dissociative electron capture by gaseous SiH2(NH2)2 to give SiH(NH2)2 + H⁻ by ωB97M-V//ωB97X-D3(BJ) (remark: not checked against measurements) -> reaction threshold energy from thermochemistry at 0 K 3.23 eV
gas-phase EI fragmentation VO2F + e⁻ → [VO2]⁺ + F + 2e⁻ by B2GP-PLYP-D3(BJ)//ωB97X-D3(BJ) (remark: not checked against measurements) -> reaction threshold energy from thermochemistry at 0 K 13.89 eV
the gas-phase ion-pair formation e⁻ + ZnMePh → ZnPh⁺ + CH3⁻ + e⁻ by r2SCAN-D4//ωB97X-D3(BJ) (remark: not checked against measurements) -> reaction threshold energy from thermochemistry at 0 K 10.24 eV
polar dissociation of an isolated Ge(SiH3)4 molecule to Ge(SiH3)3⁻ and SiH3⁺ by electron impact by r2SCAN-D4//ωB97X-D3(BJ) (remark: not checked against measurements) -> reaction threshold energy from thermochemistry at 0 K 8.64 eV
the gas-phase dissociative ionization e⁻ + WF4(OH) → WF3(OH) + F⁺ + 2 e⁻ by r2SCAN-D4//ωB97X-D3(BJ) (remark: not checked against measurements) -> reaction threshold energy from thermochemistry at 0 K 22.60 eV
gas-phase dissociative ionization e⁻ + SiMe3(CF3) → SiMe2(CF3)⁺ + CH3 + 2 e⁻ by ωB97M-V//ωB97X-D3(BJ) (remark: not checked against measurements) -> reaction threshold energy from thermochemistry at 0 K 11.21 eV
electron-impact cracking of Mg(NH2)2 gas to Mg(NH2)⁺ + NH2 + 2e⁻ by ωB97M-V//ωB97X-D3(BJ) (remark: not checked against measurements) -> reaction threshold energy from thermochemistry at 0 K 10.66 eV
gas-phase dissociative ionization e⁻ + Ru(CO)4(CNMe) → Ru(CO)3(CNMe) + CO⁺ + 2 e⁻, CNMe: methyl isocyanide by PBE0-D3(BJ)//ωB97X-D3(BJ) (remark: not checked against measurements) -> reaction threshold energy from thermochemistry at 0 K 15.42 eV
the gas-phase dissociative electron attachment e⁻ + Mo(NtBu)2(NMe2)2 → Mo(NtBu)(NMe2)2⁻ + NtBu by B2GP-PLYP-D3(BJ)//ωB97X-D3(BJ) (remark: not checked against measurements) -> reaction threshold energy from thermochemistry at 0 K 4.89 eV
the gas-phase ion-pair formation e⁻ + SiF(OSiH3) → Si(OSiH3)⁺ + F⁻ + e⁻ by ωB97M-V//ωB97X-D3(BJ) (remark: not checked against measurements) -> reaction threshold energy from thermochemistry at 0 K 9.34 eV
Zr(NH2)2⁻ + NH2 channel of dissociative attachment to Zr(NH2)3 in the gas phase by ωB97M-V//ωB97X-D3(BJ) (remark: not checked against measurements) -> reaction threshold energy from thermochemistry at 0 K 4.00 eV
gas-phase ion-pair formation e⁻ + Se(OMe)2 → Se(OMe)⁻ + OCH3⁺ (rearranged) + e⁻ by PBE0-D3(BJ)//ωB97X-D3(BJ) (remark: not checked against measurements) -> reaction threshold energy from thermochemistry at 0 K 7.87 eV